{"compound": "dissociative (e,2e) reaction of gas-phase RuHF2 leading to neutral RuHF and the F⁺ ion", "method": "PBE0-D3(BJ)//ωB97X-D3(BJ)", "remark": "not checked against measurements; a ground state's spin is unsure", "thermochemical threshold at 0 K [eV]": 22.19}
{"compound": "gas-phase ion-pair formation e⁻ + AlMe(NMe2)2 → AlMe(NMe2)⁺ + NMe2⁻ + e⁻", "method": "PBE0-D3(BJ)//ωB97X-D3(BJ)", "remark": "not checked against measurements", "thermochemical threshold at 0 K [eV]": 9.61}
{"compound": "gas-phase ion-pair dissociation e⁻ + CF2ClBr → CFClBr⁺ + F⁻ + e⁻", "method": "CCSD(T)//ωB97X-D3(BJ)", "remark": "not checked against measurements", "thermochemical threshold at 0 K [eV]": 9.62}
{"compound": "gas-phase dissociative electron attachment e⁻ + Sn(O)Me → SnMe⁻ + O", "method": "B2GP-PLYP-D3(BJ)//ωB97X-D3(BJ)", "remark": "not checked against measurements", "thermochemical threshold at 0 K [eV]": 2.65}